First-principles data

Task: estimate the r2SCAN result for monoclinic Bi2MgO4 (C2/m, #12).
Answer: phonon cutoff frequency 616 cm-1, highest zone-centre LO frequency 616 cm-1, DOS-weighted average phonon frequency ωav 290 cm-1, TD derived from the average phonon frequency 556 K, largest gap in the phonon spectrum 0 cm-1 and zero-point energy 53.9 meV per atom

Task: estimate the r²SCAN+U result for orthorhombic DyVO3 (Pnma, #62).
Answer: phonon cutoff frequency 676 cm-1, DOS-weighted average phonon frequency ωav 353 cm-1, TD derived from the average phonon frequency 677 K, largest gap in the phonon spectrum 52 cm-1, zero-point energy 65.6 meV per atom and specific heat at constant volume at 298 K 0.367 J/g·K

Q: What does r2SCAN give for tetragonal Ag2MnGeS4 (I-4, #82)?
A: The phonon cutoff frequency is 394 cm-1, the highest zone-centre LO frequency is 392 cm-1, the DOS-weighted average phonon frequency ωav is 187 cm-1, the TD derived from the average phonon frequency is 359 K, the largest gap in the phonon spectrum is 42 cm-1 and the zero-point energy is 34.8 meV per atom.

Task: estimate the r²SCAN+rVV10 result for Ba5P5I3 (C2/m).
Answer: phonon cutoff frequency 491 cm-1, DOS-weighted average phonon frequency ωav 135 cm-1, TD derived from the average phonon frequency 259 K, largest gap in the phonon spectrum 111 cm-1, zero-point energy 25.1 meV per atom and specific heat at constant volume at 298 K 0.252 J/g·K

Task: estimate the r2SCAN result for rhombohedral Ba6SrZr(BO3)6 (R-3, #148).
Answer: phonon cutoff frequency 1347 cm-1, highest zone-centre LO frequency 1347 cm-1, DOS-weighted average phonon frequency ωav 446 cm-1, TD derived from the average phonon frequency 856 K, largest gap in the phonon spectrum 190 cm-1 and zero-point energy 83.0 meV per atom

Task: estimate the r2SCAN result for HfCoAs (F-43m).
Answer: phonon cutoff frequency 300 cm-1, highest zone-centre LO frequency 300 cm-1, DOS-weighted average phonon frequency ωav 190 cm-1, TD derived from the average phonon frequency 365 K, largest gap in the phonon spectrum 20 cm-1 and zero-point energy 35.3 meV per atom

Q: What does r2SCAN give for cubic TiRuIrGa (F-43m, #216) (remark: may be too low, without LO-TO splitting)?
A: The phonon cutoff frequency is 351 cm-1.

Task: estimate the r²SCAN+rVV10 result for rhombohedral RbLuSe2 (R-3m, #166).
Answer: phonon cutoff frequency 204 cm-1, highest zone-centre LO frequency 204 cm-1, DOS-weighted average phonon frequency ωav 115 cm-1, TD derived from the average phonon frequency 220 K, largest gap in the phonon spectrum 0 cm-1 and zero-point energy 21.3 meV per atom

Q: What does r²SCAN+U give for Bi2Co2O7 (Fd-3m) (remark: has imaginary modes; may be too low, without LO-TO splitting)?
A: The phonon cutoff frequency is 640 cm-1.

Q: What does r2SCAN give for Hf5Sn4 (P63/mcm)?
A: The phonon cutoff frequency is 233 cm-1, the DOS-weighted average phonon frequency ωav is 124 cm-1, the TD derived from the average phonon frequency is 238 K, the largest gap in the phonon spectrum is 0 cm-1, the zero-point energy is 23.1 meV per atom and the specific heat at constant volume at 298 K is 0.159 J/g·K.

Q: What does r2SCAN give for monoclinic CaNb2O3(PO4)2 (C2/c, #15)?
A: The phonon cutoff frequency is 1196 cm-1, the highest zone-centre LO frequency is 1196 cm-1, the DOS-weighted average phonon frequency ωav is 457 cm-1, the TD derived from the average phonon frequency is 877 K, the largest gap in the phonon spectrum is 47 cm-1 and the zero-point energy is 85.0 meV per atom.

Q: What does r2SCAN give for elpasolite (K2NaAlF6)?
A: The phonon cutoff frequency is 666 cm-1, the highest zone-centre LO frequency is 666 cm-1, the DOS-weighted average phonon frequency ωav is 271 cm-1, the TD derived from the average phonon frequency is 519 K, the largest gap in the phonon spectrum is 91 cm-1 and the zero-point energy is 50.4 meV per atom.

Task: estimate the r²SCAN+U+rVV10 result for trigonal MnBr2 (P-3m1, #164).
Answer: phonon cutoff frequency 238 cm-1, highest zone-centre LO frequency 233 cm-1, DOS-weighted average phonon frequency ωav 122 cm-1, TD derived from the average phonon frequency 233 K, largest gap in the phonon spectrum 9 cm-1 and zero-point energy 22.6 meV per atom

Task: estimate the r²SCAN+rVV10 result for orthorhombic HgCd2Te3 (Cmc21, #36).
Answer: phonon cutoff frequency 161 cm-1, highest zone-centre LO frequency 161 cm-1, DOS-weighted average phonon frequency ωav 95 cm-1, TD derived from the average phonon frequency 182 K, largest gap in the phonon spectrum 14 cm-1 and zero-point energy 17.7 meV per atom

Q: What does r2SCAN give for matlockite-type BaClF?
A: The phonon cutoff frequency is 337 cm-1, the highest zone-centre LO frequency is 337 cm-1, the DOS-weighted average phonon frequency ωav is 155 cm-1, the TD derived from the average phonon frequency is 298 K, the largest gap in the phonon spectrum is 0 cm-1 and the zero-point energy is 28.9 meV per atom.

Q: What does r2SCAN give for Mg6GaO8 (Fm-3m) (remark: may be too low, without LO-TO splitting)?
A: The phonon cutoff frequency is 586 cm-1.

Task: estimate the r2SCAN result for LiBeAs (P4/nmm).
Answer: phonon cutoff frequency 571 cm-1, highest zone-centre LO frequency 571 cm-1, DOS-weighted average phonon frequency ωav 278 cm-1, TD derived from the average phonon frequency 534 K, largest gap in the phonon spectrum 0 cm-1 and zero-point energy 51.8 meV per atom

Q: What does r²SCAN+rVV10 give for monoclinic Cu2Te2Se5 (C2/m, #12) (remark: has imaginary modes; may be too low, without LO-TO splitting)?
A: The phonon cutoff frequency is 226 cm-1.

Q: What does r2SCAN give for hexagonal Ca3SiO5 (P63mc, #186)?
A: The phonon cutoff frequency is 994 cm-1, the highest zone-centre LO frequency is 994 cm-1, the DOS-weighted average phonon frequency ωav is 384 cm-1, the TD derived from the average phonon frequency is 737 K, the largest gap in the phonon spectrum is 235 cm-1 and the zero-point energy is 71.5 meV per atom.

Task: estimate the r²SCAN+U result for CoSn2O5 (Cmcm).
Answer: phonon cutoff frequency 754 cm-1, DOS-weighted average phonon frequency ωav 358 cm-1, TD derived from the average phonon frequency 688 K, largest gap in the phonon spectrum 0 cm-1, zero-point energy 66.7 meV per atom and specific heat at constant volume at 298 K 0.405 J/g·K

Q: What does r²SCAN+U give for rhombohedral BaV(SO4)2 (R-3, #148)?
A: The phonon cutoff frequency is 1202 cm-1, the highest zone-centre LO frequency is 1192 cm-1, the DOS-weighted average phonon frequency ωav is 483 cm-1, the TD derived from the average phonon frequency is 928 K, the largest gap in the phonon spectrum is 336 cm-1 and the zero-point energy is 89.9 meV per atom.

Task: estimate the r2SCAN result for AgTeO3 (P21/m).
Answer: phonon cutoff frequency 765 cm-1, highest zone-centre LO frequency 765 cm-1, DOS-weighted average phonon frequency ωav 306 cm-1, TD derived from the average phonon frequency 587 K, largest gap in the phonon spectrum 14 cm-1 and zero-point energy 56.9 meV per atom

Task: estimate the r²SCAN+U+rVV10 result for triclinic ZnCr2F12 (P-1, #2).
Answer: phonon cutoff frequency 794 cm-1, highest zone-centre LO frequency 794 cm-1, DOS-weighted average phonon frequency ωav 324 cm-1, TD derived from the average phonon frequency 622 K, largest gap in the phonon spectrum 52 cm-1 and zero-point energy 60.3 meV per atom

Q: What does r²SCAN+U give for orthorhombic MnSbO4 (Cmmm, #65)?
A: The phonon cutoff frequency is 781 cm-1, the highest zone-centre LO frequency is 775 cm-1, the DOS-weighted average phonon frequency ωav is 400 cm-1, the TD derived from the average phonon frequency is 767 K, the largest gap in the phonon spectrum is 0 cm-1 and the zero-point energy is 74.4 meV per atom.

Q: What does r2SCAN give for tetragonal La5InS8 (I-4, #82)?
A: The phonon cutoff frequency is 296 cm-1, the highest zone-centre LO frequency is 296 cm-1, the DOS-weighted average phonon frequency ωav is 157 cm-1, the TD derived from the average phonon frequency is 301 K, the largest gap in the phonon spectrum is 0 cm-1 and the zero-point energy is 29.2 meV per atom.

Q: What does r2SCAN give for hexagonal ZnWN2 (P63/mmc, #194)?
A: The phonon cutoff frequency is 745 cm-1, the DOS-weighted average phonon frequency ωav is 369 cm-1, the TD derived from the average phonon frequency is 708 K, the largest gap in the phonon spectrum is 195 cm-1, the zero-point energy is 68.6 meV per atom and the specific heat at constant volume at 298 K is 0.270 J/g·K.

Task: estimate the r²SCAN+rVV10 result for tetragonal Mg2CdZnSe4 (I-42m, #121).
Answer: phonon cutoff frequency 334 cm-1, highest zone-centre LO frequency 334 cm-1, DOS-weighted average phonon frequency ωav 166 cm-1, TD derived from the average phonon frequency 319 K, largest gap in the phonon spectrum 49 cm-1 and zero-point energy 31.0 meV per atom

Task: estimate the r2SCAN result for Be2Ge2AsP3 (C2).
Answer: phonon cutoff frequency 607 cm-1, highest zone-centre LO frequency 607 cm-1, DOS-weighted average phonon frequency ωav 319 cm-1, TD derived from the average phonon frequency 613 K, largest gap in the phonon spectrum 118 cm-1 and zero-point energy 59.4 meV per atom

Measurements on Pt3In (Pm-3m) find a Debye temperature of 272 K (Cu3Au type, calorimetric, extrapolated to 0 K).
Q: What does r2SCAN give for L12 Pt3In?
A: The phonon cutoff frequency is 187 cm-1, the DOS-weighted average phonon frequency ωav is 113 cm-1, the TD derived from the average phonon frequency is 218 K, the largest gap in the phonon spectrum is 0 cm-1, the zero-point energy is 21.1 meV per atom and the specific heat at constant volume at 298 K is 0.139 J/g·K.